crystal & system & functional & remark & maximum stable charge state, q$_{max}$ [e] & lower limit of the stable charge states [e] \\
\hline
α-GeTe & Er-on-Ge substitution & DD-RSH-CAM & a further charge may be stable; this method missed its lab check & 1 & 0.00 \\